Simulation summary

## low-density non-crystalline InGaZnO<sub>4</sub> (mass density 4.75 g/cm³), 24 In atoms, quenched, defect-free, sample ID 2
LAK on r2SCAN geometries results
remark: such values missed their lab check, which had only other elements; a learned potential made the glass
average magnitude of the ¹¹⁵In quadrupole coupling constant C_Q over all In atoms: 211 MHz
mean absolute value of C_Q (e²qQ/h) for ¹¹⁵In in the 4 InO4 polyhedra: 188 MHz
mean absolute value of C_Q (e²qQ/h) for ¹¹⁵In in the 15 InO5 polyhedra: 200 MHz
mean absolute value of C_Q (e²qQ/h) for ¹¹⁵In in the 5 InO6 polyhedra: 259 MHz